{"formula": "baddeleyite-type HfO2", "case": "Os_Hf, charge 0, spin 1, about C1 symmetry, nucleus: O with 1 Os at 2.01 Å and 2 Hf at 2.11 to 2.16 Å, 2.01 Å from the atom with the most spin", "xc": "r²SCAN on HSE06 geometries", "CQ(¹⁷O) [MHz]": -4.43, "spin-up minus spin-down electron count in the atom's Voronoi cell [electrons]": 0.096}
{"formula": "monoclinic ZrO2", "case": "Al_Zr-N_O complex, charge +1, spin 1/2, on the O site with 3 Zr at a mean 2.09 Å, about C1 symmetry, nucleus: O with 1 N at 1.39 Å and 3 Zr at 2.16 to 2.37 Å, 1.39 Å from the atom with the most spin", "xc": "r²SCAN on HSE06 geometries", "remark": "this charge is never the stable one", "CQ(¹⁷O) [MHz]": -10.8, "spin-up minus spin-down electron count in the atom's Voronoi cell [electrons]": 0.134}
{"formula": "sapphire (Al2O3)", "case": "Cl_O-Ge_Al complex, charge +1, spin 1/2, about C1 symmetry, nucleus: O with 3 Al at 1.86 to 1.98 Å and 1 Ge at 1.95 Å, 1.95 Å from the atom with the most spin", "xc": "HSE", "remark": "this charge is never the stable one; the sign means little, as η is near 1", "CQ(¹⁷O) [MHz]": 2.61, "asymmetry of the EFG tensor": 0.92}
{"formula": "ordered Hf0.5Zr0.5O2", "sg": "Pc", "case": "Y_Zr-H_i complex, polar orthorhombic phase, Hf and Zr in alternate (001) planes, charge -1, spin 1/2, about C1 symmetry, nucleus: O with 1 H at 1.01 Å, 2 Hf at 2.11 to 2.25 Å and 1 Y at 2.36 Å, 3.32 Å from the atom with the most spin", "xc": "r²SCAN on HSE06 geometries", "remark": "this charge is never the stable one", "CQ(¹⁷O) [MHz]": -6.24, "spin-up minus spin-down electron count in the atom's Voronoi cell [electrons]": 0.073}
{"formula": "B1 MgO", "case": "Tc_Mg, charge +1, spin 1, about D4h symmetry, nucleus: O with 1 Tc at 2.05 Å and 5 Mg at 2.14 to 2.19 Å, 2.05 Å from the atom with the most spin, mean of 2 alike", "xc": "r²SCAN on HSE06 geometries", "CQ(¹⁷O) [MHz]": -2.30, "spin-up minus spin-down electron count in the atom's Voronoi cell [electrons]": 0.111}
{"formula": "monoclinic Ga2O3", "case": "C_O-Ti_Ga complex, charge 0, spin 1/2, on the Ga site with 6 O at a mean 2.00 Å and the O site with 3 Ga at a mean 1.87 Å, about Cs symmetry, nucleus: O with 3 Ga at 1.87 to 2.08 Å and 1 Ti at 2.14 Å, 2.86 Å from the atom with the most spin, mean of 2 alike", "xc": "r²SCAN on HSE06 geometries", "remark": "this charge is never the stable one", "CQ(¹⁷O) [MHz]": -2.50, "spin-up minus spin-down electron count in the atom's Voronoi cell [electrons]": 0.010}
{"formula": "hafnon (HfSiO4)", "case": "La_Hf-H_i complex, charge -1, spin 1/2, about C1 symmetry, nucleus: O with 1 Si at 1.63 Å, 1 Hf at 2.11 Å and 1 La at 2.50 Å, 1.91 Å from the atom with the most spin", "xc": "r²SCAN on HSE06 geometries", "remark": "this charge is never the stable one", "CQ(¹⁷O) [MHz]": -3.35, "spin-up minus spin-down electron count in the atom's Voronoi cell [electrons]": 0.157}